| Crystal | Symmetry | System | Functional | Remark | Result |
|---|---|---|---|---|---|
| H-terminated Si(001)-(2×1) under +1.5% in-plane strain | - | reaction Si3H8(g) + H* → SiH3* + Si2H6(g) (exchange with a surface group; the molecule's Si atom gives one of its own H atoms to the leaving group, and takes the surface's) at a surface Si atom, surface cell area 2.44 nm² | r2SCAN+rVV10 | not checked against measurements | adsorption energy before reaction (negative if bound) -0.44 eV; reaction energy (from the separated reactants to the separated products) -0.23 eV; reaction energy (from the separated reactants to the adsorbed products, before desorption) -0.48 eV; desorption energy of the gaseous product 0.25 eV |
| the reaction SiH3CH3* → CH3* + SiH3* on Si-terminated tetragonal WSi2(112) | - | - | RPBE//rev-vdW-DF2 | not checked against measurements | reaction energy (each species adsorbed separately) -1.19 eV |
| restructured clean β-Si3N4(0001) after N-to-Cl exchange of 2.7 N nm⁻² at 3 Cl per N removed | - | reaction N(surface) + 3/2 Cl2(g) → 3 Cl(surface) + 1/2 N2(g), surface unit cell of 1.50 nm² | HSE06//r2SCAN+rVV10 | not checked against measurements; a rebuilt layer, which a real surface needn't reach; its edge-sharing tetrahedra may be unusually reactive | mean reaction energy (from zero up to this coverage) -6.77 eV |
| amorphous SiO2 surface with an OH density of 4.1 nm⁻² | - | reaction O-H* + (O)2TaCl3* → (O)3TaCl2* + HCl (later ligand exchange; following O-H* + TaCl5 → O-TaCl4* + HCl and then O-H* + O-TaCl4* → (O)2TaCl3* + HCl; the grafted Ta is bonded to two O of the surface), surface cell area 1.45 nm² | HSE06-D3(BJ)//r2SCAN+rVV10 | r2SCAN+rVV10 missed its lab check on barriers; may be largely strain; one patch of a glass that a learned potential made | activation barrier 1.21 eV; reverse barrier (from the adsorbed products) 0.57 eV |
| amorphous Al2O3 with 7.2 OH per nm² | - | reaction O-H* + Ru(EtCp)2 → O-Ru(EtCp)* + EtCpH (Ru(EtCp)2 = bis(ethylcyclopentadienyl)ruthenium) at a full inhibitor layer of acetic acid (bound by AcOH + OH* → C2H3O2* + H2O; 5.4 per nm²), less one molecule per cell,, 1.11 nm² cell, gas at 10 Pa | transition-state theory on r2SCAN+rVV10 | not checked against measurements; from a constrained structure, not a true saddle; one patch of a glass that a learned potential made; the reference layer relaxed to a lower form; the slab has a lower form; with estimated vibrations | Arrhenius activation energy of the reaction from the adsorbed state (250 °C) 2.53 eV; log10 of the prefactor of the reaction from the adsorbed state in s⁻¹ (250 °C) 11.9; log10 of the rate constant of the reaction from the adsorbed state in s⁻¹ (250 °C) -12.5; log10 of the reverse rate constant in s⁻¹ (250 °C) 7.9; log10 of the reaction probability per collision (250 °C) -23.6 |
| reaction H3PO4 + Te(GeH3)(GeH2OH) → P(O)(OH)2(OGeH2OH) + TeH(GeH3) in aqueous solution | - | 1 M undissociated species in pure water, implicit solvent only | ωB97M-V/SMD//B3LYP-D4 | checked against only a few measurements | Gibbs energy of reaction at 25 °C 10.1 kJ/mol; electronic energy of reaction 13.7 kJ/mol |
| trigonal LaAl2Ge2 | No. 164 | r2SCAN-relaxed structure | LAK | - | product ρλ of resistivity and mean free path (constant mean free path, along a) 13.6 ×10⁻¹⁶ Ω m²; product ρλ of resistivity and mean free path (constant mean free path, along c) 81.3 ×10⁻¹⁶ Ω m²; product ρλ of resistivity and mean free path (constant mean free path, from the conductivity's mean over directions) 18.9 ×10⁻¹⁶ Ω m² |
| orthorhombic Ni2Si | No. 62 | silicon-on-nickel-site plus nickel monovacancy pair | DFT-r2SCAN | this method missed its lab check on diffusion in compounds | migration barrier (along a) 1.44 eV; activation energy of diffusion, formation plus migration (along a, stoichiometric crystal at 300 °C) 4.51 eV; migration barrier counted from the lowest metastable state on its path (along a) 1.28 eV; migration barrier (along b) 1.33 eV; activation energy of diffusion, formation plus migration (along b, stoichiometric crystal at 300 °C) 4.40 eV; migration barrier counted from the lowest metastable state on its path (along b) 0.95 eV |
| clean ruthenium (0001) surface | - | dicarbonyl(cyclopentadienyl)cobalt adsorbed on a full inhibitor layer of bis(dimethylamino)dimethylsilane (bound by SiMe2(NMe2)2 → SiC6H17N2* + ½ H2; 1.9 per nm²), 1.57 nm² surface unit cell | transition-state theory on r2SCAN+rVV10 | not checked against measurements; it binds more strongly between the inhibitors; with estimated vibrations | log10 of the rate constant of molecular desorption in s⁻¹ (150 °C) 12.1 |
| gas-phase electron–TeH(NCO) collision process yielding the Te(NCO)⁺ fragment ion, a neutral H atom and 2 free electrons | - | - | ωB97M-V//ωB97X-D3(BJ) | not checked against measurements | thermochemical threshold energy at 0 K 11.28 eV |
| SiCl4 adsorbed on fluorinated anatase TiO2(101), with 5.2 terminal F and 5.2 bridging F per nm² | - | coverage 0.86 per nm², intact | r2SCAN+rVV10 | - | net Bader charge on the adsorbate 0.03 e; vacuum level shift on adsorption -0.08 eV |
| dissociative (e,2e) reaction of gas-phase HfBr3 leading to neutral HfBr2 and the Br⁺ ion | - | - | B2GP-PLYP-D3(BJ)//ωB97X-D3(BJ) | not checked against measurements | thermochemical threshold energy at 0 K 16.23 eV |
| gaseous AlClF2 | - | 10 Pa in N2 diluent (100 Pa) | unimolecular rate theory on ωB97M(2)//PBE0-D3(BJ) | the same calculation in ωB97M-V missed its lab check on main-group rates | log10 of an upper bound on the total one-step unimolecular decomposition rate in s⁻¹ (100 °C) -52.5; log10 of an upper bound on the total one-step unimolecular decomposition rate in s⁻¹ (200 °C) -38.7; log10 of an upper bound on the total one-step unimolecular decomposition rate in s⁻¹ (300 °C) -29.8; log10 of an upper bound on the total one-step unimolecular decomposition rate in s⁻¹ (400 °C) -23.6 |
| gas-phase ion-pair formation e⁻ + GeH2(vinyl) → GeH2⁻ + C2H3⁺ + e⁻ | - | - | ωB97M-V//ωB97X-D3(BJ) | not checked against measurements | thermochemical threshold energy at 0 K 9.93 eV |
| low-density a-InGaZnO4 (ρ = 5.24 g/cm³) | - | O atom (bonded to 1 In and 2 Ga; 3.96 Å from the defect) at an O vacancy holding two H (charge +2; as one H on metal and a hydroxyl; the missing O was bonded to 2 Ga and 1 Zn; nearest metals Ga at 1.9 Å, Ga at 1.9 Å, Zn at 2.6 Å, In at 3.6 Å and Ga at 3.8 Å) | LAK on r2SCAN geometries | such values missed their lab check; a learned potential made the glass | quadrupole coupling C_Q of ¹⁷O 5.07 MHz |
| Si(001) with an overlayer of HfSiO4 | - | O atom (bonded to 2 Si at 1.64 to 1.65 Å with an angle of 141°; 4.1 Å from the defect's centre; 0.1 Å into the Si from the interface) at a Si dangling bond (backed by three Si) (charge 0; spin moment 1 μB; 0.7 Å into the Si from the interface) in a stack | PBEsol ΔSCF on HSE06 geometries | atoms' shifts narrowly missed their lab check; one small model of the interface | initial-state part of the O 1s shift (relative to the same atom without the defect) 0.01 eV; final-state (screening) part of the O 1s shift (relative to the same atom without the defect) 0.00 eV |
| CH3CCH3–TiSi2(131) adsorption system (Strukturbericht C54 substrate, Si/Ti termination, Miller indices in the a < b < c setting) | - | - | rev-vdW-DF2 | - | shortest bond from adsorbate C to surface Ti 2.29 Å; shortest bond from adsorbate H to surface Ti 2.01 Å; shortest bond from adsorbate C to surface Si 1.90 Å; longest C-H bond length within the adsorbate 1.14 Å; longest C-C bond length within the adsorbate 1.53 Å |
| Si-terminated IrSi(011) slab with Cl substituted at one Si site 1.5 Å below the surface | - | lattice parameters b < a < c | rev-vdW-DF2 | metastable, as the impurity lies over 1 eV lower away from the site | height of Cl above the clean surface's top atoms -1.27 Å; displacement of Cl from the lattice site 0.34 Å; distance from Cl to the nearest Ir 2.40 Å; distance from Cl to the nearest Si 2.76 Å; Bader charge of Cl -0.38 e; largest displacement of a host atom 0.34 Å |
| electron-attachment-induced cleavage of vapor-phase SnH2(NH2) into neutral SnH(NH2) and the atomic hydrogen anion | - | - | B2GP-PLYP-D3(BJ)//ωB97X-D3(BJ) | not checked against measurements | thermochemical threshold energy at 0 K 0.85 eV |
| otherwise H-covered 4H-SiC(11-20) | - | reaction PH2* → PH* + H* (decomposition of an adsorbed fragment; the group's H moves to a surface C atom that is bonded to its site) at two bonded surface atoms (Si-PH2 and bare C), 1.07 nm² cell | HSE06-D3(BJ)//r2SCAN+rVV10 | r2SCAN+rVV10 missed its lab check on barriers | activation barrier 1.01 eV; reverse barrier 1.91 eV |
| CH3/NH-terminated TiN(111), NH filling the next N layer | - | molecular adsorption, coverage 1.08 nm⁻² | RPBE | not checked against measurements; an idealized termination; at best metastable, as a reacted form is lower in r2SCAN+rVV10; a bond of the surface opens | adsorption energy (negative if bound) -0.92 eV |
| anatase TiO2 with 1 Zn for Ti and 1 W for Ti in 8 formula units | - | lowest arrangement found, stress-free | r2SCAN+rVV10 | this method missed its lab check; these methods wrongly put other TiO2 phases below rutile | energy relative to the rutile phase -1.1 meV per formula unit |
| solid C8H18Cl4Si2 (SMILES CC(C)(C)[Si](Cl)(Cl)[Si](Cl)(Cl)C(C)(C)C) | - | molecular solid, space group: P-1, formula units per primitive cell: 1 | rev-vdW-DF2 | this method missed its lab check on differences between like compounds; probably too high, as the crystal has no thermal expansion or disorder | sublimation entropy at 298 K and 1 bar 211 J/(mol K) |
| OH-covered wurtzite CoO(0001) (5.7 bridging OH/nm²) as a model for the native oxide on Co | - | tetrakis(dimethylamido)hafnium adsorbed on a full inhibitor layer of butanethiol (bound by BuSH + OH* → C4H9S* + H2O; 5.7 per nm²), supercell area 1.40 nm², p_gas = 10 Pa | transition-state theory on r2SCAN+rVV10 | not checked against measurements; with estimated vibrations | log10 of the equilibrium fractional coverage by the intact molecule, ignoring reactions (250 °C) -10.7 |
| organosilicate glass (SiCOH) with one methyl group to each Si | - | - | r2SCAN on r2SCAN+rVV10 cells | the glass is a bond-switching model | static dielectric constant 3.07; electronic dielectric constant 2.14 |
| reaction Ru(PF3)* → Ru* + PF3* on Ru/Si-terminated CsCl-type RuSi(110) | - | - | harmonic transition-state theory on rev-vdW-DF2 | this method missed its lab check on barriers; the saddle has no imaginary mode on a rigid slab; the surface itself rearranges; an earlier saddle may be higher | log10 of the forward rate constant in s⁻¹ (200 °C) 1.3; log10 of the forward rate constant in s⁻¹ (300 °C) 3.2; log10 of the forward rate constant in s⁻¹ (400 °C) 4.5; log10 of the backward rate constant in s⁻¹ (300 °C, per site at unit coverages) 4.2 |
| interface-adjacent O vacancy for o-Hf0.5Zr0.5O2(100) on a-Al2O3 | - | 0.7 Å into the amorphous Al2O3 from interface 1, total charge +1, reaction: H in the O vacancy → the vacancy + H on a nearby anion | DFT-HSE06 | one path at one site in one model; not checked against measurements | forward barrier 3.52 eV; reverse barrier 0.37 eV; reaction energy (final less initial state) 3.15 eV |
| C2(ads) on CoSi2(111) with Si termination and a precoverage of 16.1 Si/nm² | - | 1.12 nm² surface supercell | optB88-vdW//rev-vdW-DF2 | the same calculation in rev-vdW-DF2 missed its lab check on clean surfaces | formation energy (against CH4(g) and H2(g)) 5.02 eV; change in adsorption energy from the clean surface (positive if weaker) 0.97 eV |
| the gas-phase dissociative ionization e⁻ + RhMeCl2 → RhCl2⁺ + CH3 + 2 e⁻ | - | - | r2SCAN-D4//ωB97X-D3(BJ) | not checked against measurements; a ground state's spin is unsure | thermochemical threshold energy at 0 K 11.79 eV |
| gas-phase dissociation Cu(thd) → Cu + thd | - | thd: 2,2,6,6-tetramethyl-3,5-heptanedionato | B2GP-PLYP-D3(BJ)//ωB97X-D3(BJ) | not checked against measurements | bond dissociation energy at 0 K 3.58 eV |
| a single Cu adatom at a close-packed step, with Ni in every second site of its edge, of Cu(100) | - | - | r2SCAN+rVV10 | this method missed its lab check on barriers; the added element's arrangement is assumed | hopping barrier on the upper terrace 0.628 eV; hopping barrier along the step's foot 0.397 eV; barrier for descending the step by a hop, from its upper edge 0.806 eV; Ehrlich-Schwoebel barrier by a hop (descent saddle less terrace saddle) 0.094 eV; barrier for descending the step by exchange, from its upper edge 0.650 eV; Ehrlich-Schwoebel barrier by exchange (descent saddle less terrace saddle) -0.062 eV |
| amorphous InGaZnO_x (In/Ga/Zn molar ratio 5/1/3) | - | O atom (bonded to 2 In, 1 Ga and 1 Zn at 1.93 to 2.18 Å), undefected host, quenched structure no. 2 | DFT-r2SCAN | such values missed their lab check; a learned potential made the glass | quadrupole coupling C_Q of ¹⁷O -2.70 MHz; field-gradient asymmetry η 0.62 |